Simulation summary

compound; space group; method; V/N [Å³ per atom]
InGa₂Se₄; P4̄2m; r²SCAN; 27.8